crystal; case; method; remark; O 1s initial-state shift vs. the substrate line [eV]
hydroxylated α-Al2O3(0001), with 15.3 bridging OH per nm²; "surface O atom (bonded to Al, and to Mo of the adsorbate; 0.6 Å above the adsorbate-free surface's top heavy atom) beside the adsorbed product of the step O-MoF5* + H2O → O-MoF4(OH)* + HF (earlier: MoF6 binds at O-H and loses F as HF), coverage 0.73 per nm²"; r2SCAN ΔSCF on r2SCAN+rVV10 geometries; "its lab check passed, but had no case like this; the product may have lower forms"; 2.73